Compound	Symmetry	Functional	Colour CIELAB (L*)	Colour CIELAB (a*)	Colour CIELAB (b*)	Colour CIELAB (C*)
In2GaSn3	Cmmm	r2SCAN	95	0.00	-1	1
ZrNiPd	C2/m	r2SCAN	71	1	-5	5
Ba3Sc2Bi4	C2/m	r²SCAN+rVV10	67	-3	4	5
LaMg2Ni2	C2/m	r2SCAN	80	1	3	3
Rh3Au2Bi8	Cmmm	r²SCAN+rVV10	81	1	2	2
LaYSb	I4/mmm	r²SCAN+rVV10	65	2	-6	6
Pt2SnBi	Pmmn	r2SCAN	85	0.00	7	7
Ba2PtBi2	C2/m	r²SCAN+rVV10	66	0.00	-2	2